gold (Au) (Fm-3m), unsupported (111) film with a thickness of 0.71 nm, made, 3 atomic layers, 300 K, current along [10-1] / PBEsol on rescaled r²SCAN geometries (remark: not checked against measurements) / ballistic electrical conductance per unit width with a rigid -0.2 eV shift of the Fermi level 8.44 G₀/nm / ballistic electrical conductance per unit width with a rigid -0.1 eV shift of the Fermi level 8.90 G₀/nm / ballistic electrical conductance per unit width with a rigid +0.1 eV shift of the Fermi level 9.19 G₀/nm / ballistic electrical conductance per unit width with a rigid +0.2 eV shift of the Fermi level 9.16 G₀/nm
fluorinated (110) surface of rutile SnO2 bearing 9.3 F atoms per nm², reaction Sn* + 4 F* + 4 Hacac(g) → Sn vacancy + Sn(acac)4(g) + 4 HF(g) at a top Sn atom (originally bonded to 5 O and 1 F), 1.29 nm² cell / RPBE//r²SCAN+rVV10 (remark: r2SCAN+rVV10 missed its lab check on which materials etch; sensitive to the slab's thickness) / energy change of the overall reaction per etched atom 4.82 eV
gas-phase reaction AlCl2(OEt) → AlCl(OEt) + Cl / a collision-limit estimate on ωB97M(2)//PBE0-D3(BJ) (remark: not checked against measurements) / log10 of an upper bound on the high-pressure rate constant in s⁻¹ at 200 °C -36.6 / log10 of an upper bound on the high-pressure rate constant in s⁻¹ at 300 °C -27.3 / log10 of an upper bound on the high-pressure rate constant in s⁻¹ at 400 °C -20.7
wurtzite cadmium(II) selenide, Zr(Cd) defect / DD-RSH-CAM (remark: spin-orbit coupling matters here, and is left out; less sure for a partly filled d or f shell) / (+1/+2) charge transition level above the VBM 1.70 eV / (+1/+2) charge transition level below the CBM 0.41 eV
initially bare m-HfO2(-111) after substitution of 5.3 O/nm² by 2 Cl per O removed, reaction O(surface) + Cl2(g) → 2 Cl(surface) + 1/2 O2(g), 1.31 nm² cell / r²SCAN+rVV10 (remark: not checked against measurements; a rebuilt layer, which a real surface needn't reach) / mean ΔE_rxn from zero up to this coverage -0.55 eV
aqueous conversion of [Si(C2O4)2(H2O)2] (octahedral, singlet, ligand bound by 4 carboxyl O) to [Si(C2HO4)(C2O4)(OH)(H2O)2] (octahedral, singlet, ligand bound by 3 carboxyl O, protonated at carboxyl O), balanced by liquid water; ligand, in any protonation state: oxalate / ωB97M-V/SMD//B3LYP-D4 with no outer waters (remark: not checked against measurements) / standard Gibbs energy change at 25 °C 19.5 kJ/mol
alpha-aluminum(III) oxide (R-3c), Si(i) defect / HSE / d_min(Si–O), q = +4 1.77 Å / d_min(Si–O), q = +3 1.63 Å / d_min(Si–O), q = +2 1.66 Å / d_min(Si–O), q = 0 1.83 Å / d_min(Si–O), q = -2 1.71 Å / d_min(Si–Al), q = -4 2.15 Å
fragmentation of an isolated C2H5 molecule into CH3⁻ and CH2 upon electron attachment, parent molecule: ethyl radical / r²SCAN-D4//ωB97X-D3(BJ) (remark: not checked against measurements) / thermochemical onset at 0 K 4.16 eV
gas-phase DEA reaction PtF4 + e⁻ → PtF3⁻ + F / CCSD(T)//ωB97X-D3(BJ) (remark: not checked against measurements) / thermochemical onset at 0 K -0.99 eV
Ru (0001), bare, reaction [C4H10O3P]H* + Hf(NMe2)4 → [C4H10O3P]Hf(NMe2)3* + HNMe2 (Hf(NMe2)4 = tetrakis(dimethylamido)hafnium) at a full inhibitor layer of butylphosphonic acid (bound by BuPO3H2 → PC4H10O3* + ½ H2; 5.7 per nm²), less one molecule per cell,, 1.57 nm² cell / r²SCAN+rVV10 (remark: not checked against measurements; a chelated product may be lower; a product has no bond to the surface, and might desorb; the reference layer relaxed to a lower form) / adsorbed-product state energy with respect to the isolated reactants -0.80 eV
HfZrO4 (Pc), Y on Hf's site next to interstitial H, polar orthorhombic phase, Hf and Zr in alternate (001) planes, charge -2, C1 symmetry, local vibrational mode: the highest of 3 / r²SCAN / ν_harm 1488 cm-1 / harmonic vibrational frequency of the deuterated defect (H → D) 1065 cm-1
reaction Al(acac)(CH3)* → Al(CH3)* + acac* on Rh(111), acac: acetylacetonate / harmonic transition-state theory on RPBE//rev-vdW-DF2 / log10 k_fwd (s⁻¹) at 200 °C 1.1 / log10 k_fwd (s⁻¹) at 300 °C 3.3 / log10 k_fwd (s⁻¹) at 400 °C 4.9 / log10 kb (s⁻¹ per site, unit coverages) at 300 °C 9.8
glassy Ga2O3, O atom (neighbours Ga at 1.86 Å (which has 3 O), Ga at 1.88 Å (4 O), Ga at 1.90 Å (5 O); 2.98 Å from the defect) at an O vacancy (charge +1; the missing O was bonded to 4 Ga; nearest metals Ga at 1.8 Å, Ga at 2.2 Å, Ga at 2.2 Å, Ga at 2.3 Å and Ga at 3.4 Å) / r²SCAN (remark: not checked against measurements; a learned potential made the glass; this form is never the stable one in HSE06) / isotropic hyperfine interaction constant of the ¹⁷O nucleus -39.3 MHz / principal ¹⁷O hyperfine coupling constant of smallest magnitude -27.9 MHz / principal ¹⁷O hyperfine coupling constant of intermediate magnitude -28.1 MHz / oxygen-17 principal hyperfine parameter A of largest magnitude -62.0 MHz
Mn at the coincidence interface of Ir(111) with Ti-terminated TiN(111), one solute atom per 1.02 nm², matched at 16:13 surface cells, rotated by 13.9°, TiN strained by 0.8% and 0.8% / RPBE (remark: the same calculation in r2SCAN missed its lab check; an idealized interface, with no sites tried inside the TiN; the conductor would break within itself first) / Rice-Wang strengthening energy per solute atom (positive = strengthening, negative = embrittling), solute remaining on the Ir surface -0.05 eV
diamond-cubic Ge (Fd-3m), Ti on Ge's site, neutral, 1e20 defects/cm³ / PBEsol (partly with r²SCAN force constants) + T-matrix and Boltzmann transport (remark: the same calculation in r2SCAN missed its lab check; from a small supercell, whose images affect the defect strongly; the host's gap nearly or wholly closes in this functional) / decrease in the lattice contribution to the thermal conductivity at 300 K 49 % / increase in thermal resistivity at 300 K 19 m K/kW
NaCl-type Al0.83Sc0.17N with O substituting 12.5% of the anions, charge-balanced by vacancies on 4.17% of the cation sites, stress-free, one quasi-random Al38Sc8N42O6 cell / DFT-LDA (remark: not checked against measurements) / a-axis length 4.092 Å
ScAl7N8 (Cm), Zr on Sc's site, an ordered alloy / DD-RSH-CAM (remark: a lower state may be missing; a charge may not be stable; a further charge may be stable; this method missed its lab check) / lowest value of q among the stable charge states -1 e
MoCl5 adsorbed on amorphous SiO2 with 2.1 OSiMe3 and 2.1 OH per nm², coverage 0.69 per nm², intact / RPBE-D3//r²SCAN+rVV10 (remark: not checked against measurements; distant slab atoms move, so it may depend on the cell's size; one small patch, and a learned potential made the glass; the surface is metastable, as it has a lower form) / adsorption energy, defined as E(adsorbate/surface) − E(surface) − E(free adsorbate) -0.57 eV
wurtzite GaN (P63mc), Be on Ga's site next to O on N's site, charge 0, C3v symmetry, local vibrational mode: the 3rd highest of 4, 2-fold degenerate, in a phonon gap / PBEsol at r²SCAN's lattice (remark: its lab check passed, but had no case like this) / ν_harm 443 cm-1
B3-type AlN with Sc at 45.8% cation-site occupancy, stress-free, one quasi-random Al26Sc22N48 cell / r²SCAN+rVV10 / effective coordination number of aluminum 4.0 / average first-shell bond length of Al 1.918 Å / effective coordination number of scandium 4.0 / average first-shell bond length of Sc 2.078 Å / effective coordination number of nitrogen 3.8 / average first-shell bond length of N 1.975 Å
a-InGaZnO (In:Ga:Zn = 1:1:4), O atom (neighbours Ga at 1.91 Å (which has 4 O), Ga at 1.91 Å (4 O), Zn at 2.08 Å (4 O), In at 2.31 Å (5 O)), defect-free, quenched sample 2, 1 eV broadening, energy scale calibrated to ZnO's measured peak / r²SCAN with a full core hole (remark: such values missed their lab check; a learned potential made the glass) / E_onset (O K-edge, σ = 0.25 Mb) 532.89 eV / O K-edge XAS centroid (528–548 eV) 538.41 eV / oxygen K-shell absorption peak energy Ep (only peak) 535.7 eV
HI adsorbed on Si(100)-(2×1) with one OH and one H per dimer, all OH on the same side of the row, coverage 0.85 per nm², intact / r²SCAN+rVV10 (remark: at best metastable, as a reacted form is lower in r2SCAN+rVV10) / O-H(surf)···I hydrogen bond length (shortest, H···I) 2.61 Å / largest-magnitude change in I-H bond length on adsorption (signed) 0.011 Å
cubic indium monoarsenide (F-43m), H(i) defect / r²SCAN+rVV10 with HSE06 band edges (remark: this method missed its lab check) / most positive thermodynamically stable charge state 1 e / lowest value of q among the stable charge states 0.00 e
transition state in the aqueous cleavage of the Si-Si bond of Si(SiH3)2(OH)-SiH3 (a cluster model of silicon) by water, 2 further explicit waters, in pure water, direct path with no adduct; at this point: Si-O forms, Si-Si breaks and 4 H transfers / B3LYP-D4/C-PCM / Si-Si bond distance (bond to the leaving group) 3.760 Å / magnitude of the imaginary frequency ν‡ 43 cm-1 / length of the forming Si–O bond 1.689 Å / bond angle between the attacking and departing groups 165 degrees
the reaction HCN* → CN* + H* on Si-terminated C49-TiSi2(021) (axes a < c < b) / optB88-vdW//rev-vdW-DF2 (remark: not checked against measurements) / reaction energy at infinite separation of the adsorbed species 0.42 eV
bare NiAl(110), S atom (in F3S; bonded to 3 F, and to Ni of the surface) of reacted SF6 (split into F3S (on Ni) and 3 × F (on Al)), coverage 1.08 per nm² / PBEsol ΔSCF on r²SCAN+rVV10 geometries (remark: not checked against measurements; other products may be lower) / XPS chemical shift of S 2p3/2 vs. S bonded to 6 F in SF6(g) (adsorbate-free surface work function added) -7.52 eV
gas-phase reaction Re(SiH3)(CO)5 → Re(CO)5 + SiH3 / r²SCAN-D4//PBE0-D3(BJ) (remark: not checked against measurements) / bond dissociation enthalpy at 298 K 261.4 kJ/mol
gas-phase dissociative ionization e⁻ + Htfac → CH3C(O)CHC(CF2)OH + F⁺ + 2 e⁻, parent molecule: trifluoroacetylacetone (enol) / r²SCAN-D4//ωB97X-D3(BJ) / thermochemical onset at 0 K 22.23 eV
pentamolybdenum trisilicide (Mo5Si3) (I4/mcm), Mo(Si) defect, site of multiplicity 8 and symmetry m.2m / RPBE + dilute-defect thermodynamics (remark: not checked against measurements) / effective formation energy at 300 °C in the stoichiometric crystal 1.01 eV / effective formation energy at 300 °C with 0.2 at.% excess Mo 0.00 eV / effective formation energy at 300 °C with 0.2 at.% excess Si 2.59 eV
gas-phase reaction Ti(OH)3 → Ti(OH)2 + OH / r²SCAN-D4//PBE0-D3(BJ) (remark: not checked against measurements) / bond dissociation enthalpy at 298 K 496.4 kJ/mol
the fourth transition state in the aqueous cleavage of the Si-N bond of Si(NH2)2F-N(SiH3)2 (a cluster model of silicon nitride) by H3PO4, 3 further explicit waters, etchant at 1 mol/L, associative path; at this point: H transfer / ωB97M-V/SMD//B3LYP-D4 / Wiberg bond index (WBI) for the Si-N bond to the departing group 0.63 / IAO atomic charge at the Si centre 1.79 e / IAO-derived partial atomic charge on the N being displaced -1.32 e
gaseous Ru(C6H4N)(C5H5) (C6H4N has SMILES [N-]=C=C1C=CC=C1), from the crystal with space group P212121, 4 formula units per primitive cell, hypothetical packing copied from the Fe analogue / rev-vdW-DF2 / molecular dipole moment 5.07 D / lowest harmonic frequency 28 cm-1 / mean Ru–C bond distance 2.183 Å